DFT results

Q: What does DFT (r2SCAN) give for Al<sub>2</sub>LiPS<sub>2</sub> (I-4m2, tetragonal)?
A: The density is 2.17 g/cm³, the E<sub>hull</sub> (compound itself excluded from the hull) is 27 meV atom⁻¹ and the E<sub>coh</sub> is 4.21 eV per atom.